[HSE06] monoclinic Mg2CdHgSeTe3 (Pm): calculated minimum vertical band gap = 1.764 eV, hole eff. mass (directional harmonic avg.) = 0.396 m0
[B3LYP] tetragonal Sr4Hf3O10 (I4/mmm): calculated minimum vertical band gap = 5.878 eV
[M11] tetragonal Li3NbO4 (I4/mmm): calculated minimum vertical band gap = 8.149 eV
[DD-r²SCANH] monoclinic Si2H8N2 (P21/c), external pressure of 2 GPa: calculated minimum vertical band gap = 5.454 eV